rhombohedral antimony(III) telluride, arsenic-on-antimony substitution (As(Sb)); hybrid DFT (HSE06); distance from the As atom to its nearest neighbour, Te (charge 0): 2.76 Å; displacement of the As atom from the lattice site (charge 0): 0.03 Å
2H-molybdenum ditelluride (space group P6₃/mmc), arsenic-on-molybdenum substitution (As(Mo)); DD-RSH-CAM; distance from the As atom to its nearest neighbour, Te (charge -2): 2.71 Å; displacement of the As atom from the lattice site (charge -2): 0.85 Å